DFT results

ScSiS₃ (R-3, no. 148), fixed ScSiSe₃ cell / rev-vdW-DF2 / theoretical electronic band gap: 1.35 eV
Co2PtNi3 (P3m1), -1.2% biaxial strain in the (0001) plane / PBEsol+DMFT / theoretical electronic band gap: 0.00 eV
Fe₄ZnGa₃ (R-3m, no. 166), -0.8% [1-100] uniaxial strain / HSE06 / theoretical electronic band gap: 0.00 eV
InGa₄Sb₅ (Imm2, no. 44) / GW (G0W0@r2SCAN) / theoretical electronic band gap: 0.74 eV
Hf₂Zr₂S₅Se₃ (Pm, no. 6), +3% [100]/[010] shear strain / HSE06+D3(BJ) / theoretical electronic band gap: 1.14 eV
rock-salt HgSe, at 6 GPa / r2SCAN / theoretical electronic band gap: 0.00 eV; vs measured: HgSe (F-43m) at ambient pressure: band gap = 0.0 eV (zero-gap material)
In5N3P2 (R3m) / PBEsol / theoretical electronic band gap: 0.00 eV
TiMn2Se6 (P-3m1), at 2 GPa / r2SCAN+rVV10 / theoretical electronic band gap: 0.00 eV